DFT results

## orthorhombic Li4Pr3Sn4 in Immm, (011) surface
DFT (r2SCAN) results
remark: on (011), N next to Pr, H to Pr and Sn
kinetic barrier to dissociation of surface-bound NH3 with the r2SCAN meta-GGA: 1.14 eV
dissociative adsorption barrier of gas-phase NH3 (r2SCAN): 0.21 eV
r2SCAN saddle-point energy for NH3 dissociation: 0.212 eV